DFT results

Task: estimate the r2SCAN result for Pr₂(I₂O₆)(IO₃)₄ in P2₁/c, no. 14.
Answer: mean Pr Bader volume 16.7 Å³, mean I Bader volume 16.5 Å³ and mean O Bader volume 15.3 Å³

Task: estimate the r2SCAN result for CaLa2In in P4/mmm.
Answer: λ_dip (reflectance) 610 nm and reflectance at the dip 55 %

Q: What does r2SCAN give for Y₃Co₂Ge₇ in Cmmm, no. 65?
A: The DOS at the Fermi level is 0.49 per eV per atom.

Task: estimate the r2SCAN result for cubic Laves phase NbBe₂.
Answer: modulus of elasticity in shear 110 GPa, Young's modulus of elasticity 268 GPa, lateral contraction ratio ν 0.22, ρ 5.29 g/cm3, incompressibility K 159 GPa and AU 0.00
Experimentally, it has a density of 5.279 g/cm³ (X-ray density).

Q: What does r2SCAN give for Fe₅Co₂ in I4/mmm, no. 139 (remark: metallic, and in good metals electrons carry most of the heat)?
A: The Pugh ratio (K/G) is 1.91, the longitudinal wave velocity is 6.35 km/s, the sound velocity vT (shear mode) is 3.53 km/s, the mean acoustic wave velocity is 3.93 km/s, the ΘD is 518 K and the minimum lattice contribution to the thermal conductivity is 1.5 W/m·K.

Task: estimate the r2SCAN+rVV10 result for USn₂Se₄ in Pbam, no. 55.
Answer: E_above_hull 39 meV per atom, cohesive energy of the solid 4.28 eV atom⁻¹, ρ 6.15 g/cm3 and formation energy with SOC -0.880 eV atom⁻¹

Task: estimate the r2SCAN result for TlHgAlF₆ in Imma, no. 74.
Answer: electron occupation of the 6s subshell per thallium atom 1.9, band center ε_6s − E_VBM of occupied Tl states -1.29 eV, electron occupation of the 6p subshell per thallium atom 0.3, band center ε_6p − E_VBM of occupied Tl states -2.75 eV, electron occupation of the 5d subshell per mercury atom 9.9 and band center ε_5d − E_VBM of occupied Hg states -3.92 eV

Q: What does r2SCAN give for Bi₃Mg₂Nb₃O₁₄ in R-3m, no. 166?
A: The mean atomic volume is 13 Å³/atom.

Q: What does r2SCAN+rVV10 give for La₅PdTe₂ in Pbam, no. 55?
A: The La 5d partial density of states at the Fermi level per eV per La atom is 1.45, the La 4f partial density of states at the Fermi level per eV per La atom is 0.16, the Pd 4d partial density of states at the Fermi level per eV per Pd atom is 0.35, the Te 5s partial density of states at the Fermi level per eV per Te atom is 0.010 and the Te 5p partial density of states at the Fermi level per eV per Te atom is 0.081.

Task: estimate the r2SCAN result for LaIrPt in Imma, no. 74.
Answer: resistivity–mean free path product along the worst axis 16.0 ×10⁻¹⁶ Ω m²

Task: estimate the r2SCAN result for Y₅Rh₂Ag in I4/mcm, no. 140.
Answer: main component Vzz of the EFG tensor at Rh -5.35 ×10²¹ V/m², EFG asymmetry parameter η at the Rh site 0.39, main component Vzz of the EFG tensor at Ag -1.40 ×10²¹ V/m² and EFG asymmetry parameter η at the Ag site 0.00

Q: What does r2SCAN give for LaRh₂Al₂ in I4/mmm, no. 139?
A: The main component Vzz of the EFG tensor at La is 0.64 ×10²¹ V/m², the EFG asymmetry parameter η at the La site is 0.00, the magnitude of the La quadrupole coupling constant is 3.17 MHz and the highest La NQR frequency is 0.678 MHz.